Calculated properties

Compound & System & Method & Remark & Result \\
\hline
Ga on As's site near the interface of Al2O3 on cation-terminated In0.5Ga0.5As(001) & 0.7 Å into the In0.5Ga0.5As from interface 2, the lower cation-terminated (001) face of In0.5Ga0.5As against Al2O3, at a site bonded to 2 Ga + 2 In & HSE06 & one site in one model; one charge is only metastable; includes a wider rearrangement of the stack; not converged with the cell's size; its depth differs with its charge; this method missed its lab check & transition level above valence band of In0.5Ga0.5As (0/-1) 1.07 eV; transition level below conduction band of In0.5Ga0.5As (0/-1) -0.55 eV; transition level above valence band of amorphous Al2O3 (0/-1) 3.00 eV; transition level below conduction band of amorphous Al2O3 (0/-1) 2.44 eV; transition level above valence band of In0.5Ga0.5As (0/-2) 0.91 eV; transition level below conduction band of In0.5Ga0.5As (0/-2) -0.39 eV \\
Ga at the As site near the interface of pseudomorphic In$_{0.5}$Ga$_{0.5}$As on an InP(001) substrate & at a depth of 3.8 Å in the In$_{0.5}$Ga$_{0.5}$As from interface 1, with 2 Ga + 2 In as nearest neighbors & HISS & one site in one model; the same calculation in HSE06 missed its lab check & transition level above valence band of In0.5Ga0.5As (+1/0) 0.06 eV; transition level above valence band of In0.5Ga0.5As (0/-1) 0.53 eV \\